DFT (PBEsol) predicts that pyrite-type HAlO2(0 0 1) surface (7.1 Å slab) has an electron affinity of 2.87 eV. DFT (PBE) predicts that the (110) surface of NbN (space group I41md) (5.1 Å film) has an electron affinity of 2.87 eV. DFT (PBE) gives the (11-20) surface of NiAs2O6 (space group P-31m) (7.3 Å film) an electron affinity of 6.06 eV. HSE06@PBE predicts that RbO(1 0 0) surface (space group No. 71) (8.3 Å slab) has an electron affinity of 0.84 eV. PBE+D3(BJ) gives the (11-20) surface of Al2PSb (space group P3m1) (8.2 Å film) an electron affinity of 3.84 eV. r2SCAN+D3(BJ)-ATM predicts that neutral Vac_S (site 1 of 5) in a sheet of Sc4SeS5 (cell size N_atoms = 30) (remark: doubtful) has an electron affinity of 5.10 eV. HSE06@PBE predicts that AlPO4(1 0 0) surface (space group No. 82) (5.1 Å slab) has an electron affinity of 2.53 eV. DFT-LDA gives a 2D sheet of WTe2 an electron affinity of 3.62 eV.